Calculated properties

Ba2Sb2O5 in P21/c (+2% biaxial strain in the (001) plane) was studied in PBEsol+D3(BJ), where its electron effective mass equals 0.52 m0.
rhombohedral ordered K0.5Li0.5NbO3 in R3m (R3m ordered phase, 70% dissimilar pairs) was studied in RPBE, where its electron effective mass equals 2.73 m0.
monoclinic Ga2AlBN4 in Cm was studied in r²SCAN, where its electron effective mass equals 0.32 m0.
RbAsF6 in R-3 was studied in r²SCAN, where its electron effective mass equals 0.86 m0.